First-principles data

When tetragonal MgZnO2 (#123) (+1.5% biaxial strain in the (001) plane) is calculated with rigid-ion Morse (force field), the volume per atom is 9.5 A^3/atom.